{"compound": "Ti at the Σ5 (001) twist GB in fcc Cu", "system": "solute coverage of one atom per 0.64 nm²", "method": "PBEsol", "remark": "only its sign in r2SCAN was checked against measurements", "Rice-Wang embrittlement energy per solute atom, signed negative for embrittlers and positive for cohesion enhancers, solute not redistributed after cleavage [eV]": 0.72}